Simulation summary

Task: estimate the HSE06+D3(BJ) result for a neutral native Bi interstitial in BiSb5Se6Te3 [P1, #1] (supercell of 30 atoms).
Answer: calculated energy gap between occupied and unoccupied states 0.000 eV

Task: estimate the r2SCAN+D3(BJ) result for a neutral Se-site vacancy (site 2 of 3) in Sb4SSe3Te2 [Cm, #8] (supercell of 30 atoms).
Answer: calculated energy gap between occupied and unoccupied states 0.152 eV

Task: estimate the r2SCAN+rVV10 result for MgVO3 [Cmcm].
Answer: calculated energy gap between occupied and unoccupied states 1.812 eV

Q: What does HSE06+D3(BJ) give for a P substitutional on Se (3-fold site) in Bi10Se3 [R-3m, #166] (substitution level 1/12)?
A: The calculated energy gap between occupied and unoccupied states is 0.000 eV.

Task: estimate the DD-r2SCANH result for a Cr substitutional on S in GaS [R-3m, #166] (Cr doping level: 25%).
Answer: calculated energy gap between occupied and unoccupied states 0.000 eV

Task: estimate the CAM-B3LYP result for Zn substituting for Au in LaAuO3 [P21/m] (1 in 6).
Answer: calculated energy gap between occupied and unoccupied states 3.884 eV, total magnetic moment per cell 1 μ_B and max. atomic spin moment m_s 0.256 μ_B

Task: estimate the DD-r2SCANH result for a Pt substitutional on Au (site 2 of 2) in CsAuF4 [C2/m, #12] (substitution level 1/4).
Answer: calculated energy gap between occupied and unoccupied states 5.190 eV, total magnetic moment per cell 1 μ_B and max. atomic spin moment m_s 0.666 μ_B

Q: What does r2SCAN+D3(BJ)-ATM give for Be substituting for Li in LiZrPdAl [F-43m] (1 in 8)?
A: The calculated energy gap between occupied and unoccupied states is 0.000 eV.

Q: What does rVV10 give for an As substitutional on S (next to 1 Cu, 1 Hf and 2 Sc) in ScCuHfS4 [Imma, #74] (substitution level 1/16)?
A: The calculated energy gap between occupied and unoccupied states is 0.000 eV.

Task: estimate the PBEsol result for a Ge substitutional on B in In2AlBAs4 [Amm2, #38] (substitution level 1/4).
Answer: calculated energy gap between occupied and unoccupied states 0.000 eV

Task: estimate the mTASK result for a neutral La-on-Au antisite in LiLa2AuO2Te2 [P-4m2, #115] (supercell of 32 atoms).
Answer: calculated energy gap between occupied and unoccupied states 0.863 eV

Task: estimate the PBEsol result for SnSi2 [Pm, #6].
Answer: calculated energy gap between occupied and unoccupied states 0.153 eV

Task: estimate the LC-ωPBE result for a neutral Na vacancy (site 1 of 2) in Na2CdPbO4 [P2/m] (32-atom cell).
Answer: calculated energy gap between occupied and unoccupied states 4.222 eV, total magnetic moment per cell 1 μ_B and max. atomic spin moment m_s 0.229 μ_B

Q: What does PBEsol give for a neutral O-site vacancy (site 1 of 3) in Na4FeO3 [Cc, #9] (supercell of 32 atoms) (remark: doubtful: the moment doesn't fit the electron count, so bands are partly filled on this k-mesh)?
A: The calculated energy gap between occupied and unoccupied states is 0.000 eV and the calculated width of the largest electronic gap close to E_F is 0.206 eV.

Q: What does DD-RSH-CAM give for a neutral Al-on-Na antisite in NaAlP2S6 [Fdd2, #43] (supercell of 40 atoms)?
A: The calculated energy gap between occupied and unoccupied states is 2.492 eV.

Q: What does HSE06 give for In8P3AsSb4 [Pm, #6]?
A: The calculated energy gap between occupied and unoccupied states is 0.083 eV.

Task: estimate the HSE03 result for a neutral Ga-site vacancy (site 5 of 5) in InGa5PSb5 [P3m1, #156] (supercell of 36 atoms) (remark: doubtful: the moment doesn't fit the electron count, so bands are partly filled on this k-mesh).
Answer: calculated energy gap between occupied and unoccupied states 0.000 eV, total magnetic moment per cell 1.18 μ_B and max. atomic spin moment m_s 0.188 μ_B

Q: What does DD-RSH-CAM give for a neutral H interstitial defect in RbLiSnF6 [P312, #149] (supercell of 27 atoms)?
A: The calculated energy gap between occupied and unoccupied states is 5.652 eV, the total magnetic moment per cell is 1 μ_B and the max. atomic spin moment m_s is 0.183 μ_B.

Task: estimate the r2SCAN+D3(BJ) result for a B substitutional on Ge in clinopyroxene MgGeO3 (substitution level 1/8).
Answer: calculated energy gap between occupied and unoccupied states 0.866 eV

Q: What does HSE06 give for a Si substitutional on Ga (site 8 of 8) in ordered GaAs0.75Sb0.25 [P1, #1] (substitution level 1/16)?
A: The calculated energy gap between occupied and unoccupied states is 0.000 eV.

Task: estimate the LDA result for a neutral Sb-on-Al antisite in ordered Ga0.8Al0.2Sb [I-4m2, #119] (supercell of 50 atoms).
Answer: calculated energy gap between occupied and unoccupied states 0.000 eV

Task: estimate the optB88-vdW result for Sn3GeSSe7 [P3m1, #156].
Answer: calculated energy gap between occupied and unoccupied states 0.182 eV

Task: estimate the r2SCANh result for Se substituting for S in Zr2PdS4 [I41/amd] (1 in 16).
Answer: calculated energy gap between occupied and unoccupied states 0.191 eV

Task: estimate the PBEsol result for Bi substituting for As (6-fold site) in Zn4As2Se [Cmcm] (1 in 8).
Answer: calculated energy gap between occupied and unoccupied states 0.000 eV